At the MACE-MPA-0 (machine-learned potential) level, orthorhombic La2FeGe4 (space group Amm2) shows a bulk modulus of 68 GPa. At the DFT-HSE06 level, orthorhombic Ni3GeSe4 (space group Amm2) shows a calculated band gap of 0.00 eV. According to DFT-HSE06, IrPdPtAgO6 (space group R3) (remark: doubtful) has a calculated band gap of 0.47 eV. At the DFT-PBEsol level, a (101)-oriented surface of tetragonal La4Sc (space group I4/mmm) (3.6 Å film) shows a surface energy of 1.10 J/m2. At the DFT (LDA) level, a neutral missing Cl atom (v_Cl) (site 2 of 3) in monoclinic CaMnCl6 (space group C2) (32-atom cell) (remark: doubtful) shows a calculated widest gap near the Fermi level of 0.528 eV. According to MS-PBEl, In replacing Ge (In_Ge) in monoclinic Na2GeHfSe4 (space group P2/m) (1 in 4) (remark: doubtful) has a net spin moment of the cell of 0.333 μB and a largest spin moment on one atom of 0.062 μB. According to DFT-r2SCAN, monoclinic Nb4NiPt (space group P2/m) has a volume of 16.2 Å³/atom. At the r²SCAN+rVV10 level, a (100)-oriented surface of tetragonal TiPd3 (space group I4/mmm) (7.7 Å film) shows a work function of 4.54 eV.